InGaZnO₄ with an amorphous structure, Ga atom (bonded to 5 O; 3.73 Å from the defect) at an O vacancy (charge +2; the missing O was bonded to 3 In and 1 Zn; nearest metals In at 2.1 Å, Zn at 2.2 Å, In at 2.4 Å, In at 2.9 Å and Ga at 3.0 Å) / r2SCAN meta-GGA (remark: not checked against measurements; a learned potential made the glass; without the cell's charged background, about 0.2 eV higher per unit of positive charge; with the core hole its sign may differ) / Ga 1s XPS binding energy shift (initial-state approximation) referenced to the mean of all Ga sites in the defect-free film 0.19 eV / Ga 1s binding energy shift without final-state effects, relative to the same atom in the absence of the defect 0.07 eV
a-In–Ga–Zn–O with cation ratio In:Ga:Zn = 2:3:1, Ga atom (bonded to 6 O; to 5 O without the defect; 3.72 Å from the defect) at an O vacancy holding one H (charge +1; as H on metal; the missing O was bonded to 1 In and 2 Ga; nearest metals Ga at 1.7 Å, In at 2.0 Å, Ga at 2.8 Å, Ga at 2.9 Å and Ga at 3.3 Å) / r2SCAN meta-GGA (remark: not checked against measurements; a learned potential made the glass; without the cell's charged background, about 0.2 eV higher per unit of positive charge; with the core hole its sign may differ) / Ga 1s XPS binding energy shift (initial-state approximation) referenced to the mean of all Ga sites in the defect-free film -0.32 eV / Ga 1s binding energy shift without final-state effects, relative to the same atom in the absence of the defect -0.44 eV
amorphous In-Ga-Zn oxide (In:Ga:Zn = 3:1:2), Ga atom (bonded to 4 O; 3.75 Å from the defect) at interstitial H (charge -1; as H on metal; nearest metals In at 1.7 Å, In at 3.1 Å, In at 3.3 Å, Ga at 3.6 Å and Zn at 3.7 Å) / r2SCAN meta-GGA (remark: not checked against measurements; a learned potential made the glass; usually not the lowest form at this charge; without the cell's charged background, about 0.2 eV higher per unit of positive charge; with the core hole its sign may differ) / Ga 1s XPS binding energy shift (initial-state approximation) referenced to the mean of all Ga sites in the defect-free film 0.04 eV / Ga 1s binding energy shift without final-state effects, relative to the same atom in the absence of the defect -0.14 eV
Ga₂O₃ with an amorphous structure, Ga atom (bonded to 5 O; 3.93 Å from the defect) at an O vacancy holding one H (charge -1; as H on metal; the missing O was bonded to 3 Ga; nearest metals Ga at 1.8 Å, Ga at 1.9 Å, Ga at 2.4 Å, Ga at 3.3 Å and Ga at 3.6 Å) / r2SCAN meta-GGA (remark: not checked against measurements; a learned potential made the glass; metals trap two of the electrons, and in HSE06 such forms are almost never as stable as charge +1; without the cell's charged background, about 0.2 eV higher per unit of positive charge; with the core hole its sign may differ) / Ga 1s XPS binding energy shift (initial-state approximation) referenced to the mean of all Ga sites in the defect-free film -0.06 eV / Ga 1s binding energy shift without final-state effects, relative to the same atom in the absence of the defect 0.11 eV
Ga-Zn-O in the amorphous phase (Ga:Zn at. ratio 2:1), Ga atom (bonded to 4 O; 3.65 Å from the defect) at interstitial H (charge -1; as H on metal; nearest metals Ga at 1.6 Å, Zn at 1.8 Å, Ga at 2.9 Å, Ga at 3.2 Å and Zn at 3.2 Å) / r2SCAN meta-GGA (remark: not checked against measurements; a learned potential made the glass; usually not the lowest form at this charge; includes a lasting rearrangement of the glass; without the cell's charged background, about 0.2 eV higher per unit of positive charge; with the core hole its sign may differ) / Ga 1s XPS binding energy shift (initial-state approximation) referenced to the mean of all Ga sites in the defect-free film 0.04 eV / Ga 1s binding energy shift without final-state effects, relative to the same atom in the absence of the defect 0.13 eV
In-Ga-O in the amorphous phase (In:Ga at. ratio 1:5), Ga atom (bonded to 5 O; to 4 O without the defect; 2.44 Å from the defect) at an O vacancy (charge +2; the missing O was bonded to 3 Ga; nearest metals Ga at 1.7 Å, Ga at 2.1 Å, Ga at 2.2 Å, Ga at 2.4 Å and Ga at 3.2 Å) / r2SCAN meta-GGA (remark: not checked against measurements; a learned potential made the glass; without the cell's charged background, about 0.2 eV higher per unit of positive charge; with the core hole its sign may differ) / Ga 1s XPS binding energy shift (initial-state approximation) referenced to the mean of all Ga sites in the defect-free film -0.48 eV / Ga 1s binding energy shift without final-state effects, relative to the same atom in the absence of the defect -0.23 eV
Ga-Zn-O in the amorphous phase (Ga:Zn at. ratio 1:1), Ga atom (bonded to 4 O; 3.73 Å from the defect) at interstitial H (charge -1; as H on metal; nearest metals Zn at 1.6 Å, Ga at 2.2 Å, Ga at 2.4 Å, Ga at 2.9 Å and Ga at 3.0 Å) / r2SCAN meta-GGA (remark: not checked against measurements; a learned potential made the glass; usually not the lowest form at this charge; without the cell's charged background, about 0.2 eV higher per unit of positive charge; with the core hole its sign may differ) / Ga 1s XPS binding energy shift (initial-state approximation) referenced to the mean of all Ga sites in the defect-free film 0.13 eV / Ga 1s binding energy shift without final-state effects, relative to the same atom in the absence of the defect -0.05 eV
amorphous In-Ga-Zn oxide (In:Ga:Zn = 5:1:3), Ga atom (bonded to 4 O; 2.73 Å from the defect) at interstitial H (charge -1; as a hydroxyl; nearest metals Zn at 2.4 Å, Zn at 2.4 Å, In at 2.7 Å, In at 2.7 Å and Ga at 2.7 Å) / r2SCAN meta-GGA (remark: not checked against measurements; a learned potential made the glass; it may ionize in a larger cell; metals trap two of the electrons, and in HSE06 such forms are almost never as stable as charge +1; without the cell's charged background, about 0.2 eV higher per unit of positive charge; with the core hole its sign may differ) / Ga 1s XPS binding energy shift (initial-state approximation) referenced to the mean of all Ga sites in the defect-free film 0.41 eV / Ga 1s binding energy shift without final-state effects, relative to the same atom in the absence of the defect 0.10 eV
Ga-Zn-O in the amorphous phase (Ga:Zn at. ratio 1:2), Ga atom (bonded to 4 O; 3.92 Å from the defect) at an O vacancy (charge +2; the missing O was bonded to 4 Zn; nearest metals Zn at 2.1 Å, Zn at 2.4 Å, Zn at 2.5 Å, Zn at 2.9 Å and Ga at 3.0 Å) / r2SCAN meta-GGA (remark: not checked against measurements; a learned potential made the glass; includes a lasting rearrangement of the glass; without the cell's charged background, about 0.2 eV higher per unit of positive charge; with the core hole its sign may differ) / Ga 1s XPS binding energy shift (initial-state approximation) referenced to the mean of all Ga sites in the defect-free film -0.14 eV / Ga 1s binding energy shift without final-state effects, relative to the same atom in the absence of the defect 0.23 eV
amorphous In-Ga-Zn oxide (In:Ga:Zn = 1:2:1), Ga atom (bonded to 6 O; to 5 O without the defect; 3.67 Å from the defect) at an O vacancy holding one H (charge -1; as H on metal; the missing O was bonded to 3 Ga; nearest metals Ga at 1.4 Å, Zn at 2.0 Å, Ga at 2.3 Å, Zn at 3.0 Å and Ga at 3.2 Å) / r2SCAN meta-GGA (remark: not checked against measurements; a learned potential made the glass; metals trap two of the electrons, and in HSE06 such forms are almost never as stable as charge +1; without the cell's charged background, about 0.2 eV higher per unit of positive charge; with the core hole its sign may differ) / Ga 1s XPS binding energy shift (initial-state approximation) referenced to the mean of all Ga sites in the defect-free film -0.14 eV / Ga 1s binding energy shift without final-state effects, relative to the same atom in the absence of the defect -0.03 eV
In-Ga-O in the amorphous phase (In:Ga at. ratio 2:1), Ga atom (bonded to 4 O; 3.10 Å from the defect) at an O vacancy (charge 0; the missing O was bonded to 2 In and 1 Ga; nearest metals In at 1.7 Å, In at 1.7 Å, Ga at 2.6 Å, Ga at 3.1 Å and Ga at 3.3 Å) / r2SCAN meta-GGA (remark: not checked against measurements; a learned potential made the glass; it may ionize in a larger cell; with the core hole its sign may differ) / Ga 1s XPS binding energy shift (initial-state approximation) referenced to the mean of all Ga sites in the defect-free film -0.50 eV / Ga 1s binding energy shift without final-state effects, relative to the same atom in the absence of the defect -0.50 eV
a-In–Ga–Zn–O with cation ratio In:Ga:Zn = 2:1:1, Ga atom (bonded to 4 O; 3.46 Å from the defect) at an O vacancy holding one H (charge +1; as H on metal; the missing O was bonded to 2 In and 2 Zn; nearest metals Zn at 1.8 Å, Zn at 2.0 Å, In at 2.3 Å, In at 2.6 Å and Ga at 3.4 Å) / r2SCAN meta-GGA (remark: not checked against measurements; a learned potential made the glass; without the cell's charged background, about 0.2 eV higher per unit of positive charge; with the core hole its sign may differ) / Ga 1s XPS binding energy shift (initial-state approximation) referenced to the mean of all Ga sites in the defect-free film 0.17 eV / Ga 1s binding energy shift without final-state effects, relative to the same atom in the absence of the defect 0.06 eV